DFT results

Within DFT-PBEsol, Ba2Na3Se2Te2 in I4/mmm, #139 is found to have a ΔHf of -1.07 eV/atom. CSi4 in Imm2, #44 ((001) in-plane biaxial strain of +4.5%) was studied in DFT-r2SCAN, where its cell parameter a equals 3.657 Å, its b lattice parameter equals 18.42 Å, its lattice parameter c equals 4.882 Å, its theoretical density equals 2.511 g cm⁻³, its avg. NN distance rNN equals 2.089 Å and its smallest first-neighbour distance of carbon equals 1.941 Å. Within rev-vdW-DF2, Mg2Ga2Te2Se3 in P-3m1, #164 is found to have a lowest zone-center optical phonon frequency (negative if imaginary) of 30.05 1/cm. WCrOs in Imma, #74 was studied in MS-B86bl, where its atomic volume equals 13.9 Å3/atom. Co3N (tricobalt nitride) in P6_322, #182 (spins antiparallel between neighbouring (0001) planes) was studied in DFT (LDA), where its magnetic moment equals 0.00 μB per atom. Within DFT-r2SCAN, KAg3HgC6N6 in P312, #149 (remark: doubtful: it relaxed to a cell whose proportions differ from the given one's by over 8%) is found to have a theoretical direct gap Eg,dir of 2.590 eV. CaAg6Sn2 in P4/mmm, #123 was studied in DFT-HSE06, where its atomic volume equals 21.8 Å3/atom. Within HSE12, A15 V3Au in Pm-3n (+1.5% biaxial strain in the (111) plane) is found to have a DOS near EF (about ±0.2 eV) of 0.391 states/eV per atom.